Simulation summary

Crystal	Symmetry	Case	Method	Remark	Result
MgZn2SSe2	#119	-	HSE06	-	calculated min. direct gap 2.958 eV; hole effective mass mh* harmonically averaged over directions 0.401 m_e
CuFeSb	#166	Li-on-Cu substitution (6-fold site), 1 in 8	PBEsol+DMFT	-	largest lasting magnetic moment of any d shell in the paramagnetic regime 1.181 μ_B; largest instantaneous d-shell magnetic moment 2.048 μ_B
(010)-oriented Co3Si surface	#63	3.7 Å film	BEEF-vdW	-	work function φ 4.92 eV
NbSi4C5	I-4m2	-	PBEsol	-	electronic DOS in a window of about ±0.4 eV centered on the Fermi energy 0.279 states/eV per atom
(001)-oriented MgMnF4 surface	#15	7.3 Å film	vdW-DF2	-	ionization potential (IP) 6.23 eV
Si2Se	#63	ultrathin sheet, 3 layers	HSEsol	-	CBM depth below vacuum 4.57 eV
MnS2	-	ultrathin sheet	HISS	-	calculated width of the largest electronic gap close to EF 1.150 eV; calculated energy gap between occupied and unoccupied states 1.150 eV; largest local spin magnetic moment μ_spin 3.569 μ_B
BaLaPt8B2	#191	-	HSE06	-	electronic DOS in a window of about ±0.4 eV centered on the Fermi energy 0.258 states/eV per atom
B4P3As	Amm2	neutral Cu interstitial, 32-atom cell	r2SCAN	-	calculated width of the largest electronic gap close to EF 1.260 eV; calculated energy gap between occupied and unoccupied states 0.000 eV
KHS	Cmcm	(100) surface, 4.6 Å film	PBEsol	-	ionization potential (IP) 4.72 eV
ZrTi2Fe3	#123	-	PBEsol	doubtful	electronic DOS in a window of about ±0.4 eV centered on the Fermi energy 0.553 states/eV per atom
(110)-oriented Ni5Cu surface	#123	5.2 Å film	PBEsol+DMFT	-	largest lasting magnetic moment of any d shell in the paramagnetic regime 0.715 μ_B; largest instantaneous d-shell magnetic moment 1.040 μ_B; effective mass enhancement 5.438
SnPt3S8	#164	-	HSE06+D3	-	mean atomic volume 19.9 Å3/atom
As2O3	-	neutral O vacancy (site 2 of 3) in a sheet, 20-atom cell	TASK	-	ionization potential (IP) 5.34 eV
C54 TiSi2	#70	Ni-on-Ti substitution, 1 in 12	r²SCAN+rVV10	-	electronic DOS in a window of about ±0.4 eV centered on the Fermi energy 0.350 states/eV per atom
FrMnBr3	#194	neutral Br-site vacancy, 30-atom cell	RS-DDH	not the ground state	calculated width of the largest electronic gap close to EF 3.921 eV; net spin magnetization integrated over the cell 31 μ_B; largest local spin magnetic moment μ_spin 4.680 μ_B
wurtzite InAs	P63mc	Ta substituting for In, 1 in 18	r2SCAN	doubtful: the moment doesn't fit the electron count, so bands are partly filled on this k-mesh	net spin magnetization integrated over the cell 1.75 μ_B; largest local spin magnetic moment μ_spin 0.955 μ_B
Ti4PdS8	#119	-	r2SCAN	-	E_f -1.40 eV atom⁻¹
(110)-oriented Zr2RuZn surface	#123	4.6 Å film	r²SCAN+D3(BJ)-ATM	-	electronic DOS in a window of about ±0.2 eV centered on the Fermi energy 1.019 states/eV per atom
(10-10)-oriented Hf2PdP2 surface	#194	13.5 Å film	PBEsol	-	calculated electronic band gap 0.00 eV
Pt6AuSn	#123	-	r2SCAN	-	electronic DOS in a window of about ±0.4 eV centered on the Fermi energy 0.842 states/eV per atom
(110)-oriented Hf2ZnIn surface	#123	8.5 Å film	LDA	-	electronic DOS in a window of about ±0.2 eV centered on the Fermi energy 0.892 states/eV per atom
AcLaS4	-	(010)-cut slab, about 8 Å thick (on the ordered crystal's own axes), with Sc for the outermost Ac	PBEsol	-	ionization potential (IP) 4.73 eV
RbTl3Ta2S2Br10	#25	-	PBEsol	-	E_f -1.09 eV atom⁻¹
Y3AuAl3Ge2	P-62m	(10-10) surface, 12.1 Å film	PBEsol	doubtful	electronic DOS in a window of about ±0.2 eV centered on the Fermi energy 0.463 states/eV per atom
(0001)-oriented Sr3IrN3 surface	#176	13.1 Å film	SG4	-	work function φ 2.72 eV
Ta	#229	substitutional Y, 3.12% Y	r²SCAN+SOC	-	electronic DOS in a window of about ±0.4 eV centered on the Fermi energy 1.291 states/eV per atom
LiAs	#14	-	SG4	-	calculated width of the largest electronic gap close to EF 0.238 eV; calculated energy gap between occupied and unoccupied states 0.238 eV
Sn4Ge2STe5	#156	-	HSE06	-	calculated width of the largest electronic gap close to EF 0.435 eV; calculated energy gap between occupied and unoccupied states 0.435 eV
La2RuAlO6	R-3	(11-20) surface, 5.5 Å film	PBEsol	-	ionization potential (IP) 4.71 eV
TiRh5Ga4	P4/mmm	-	OFR2	-	electronic DOS in a window of about ±0.2 eV centered on the Fermi energy 0.408 states/eV per atom
NaCdSbS3	C2/c	neutral S vacancy (4-fold site), 24-atom cell, from the pure elements	HSE06	doubtful: it includes the strain energy of another functional's geometry	formation enthalpy 1.76 eV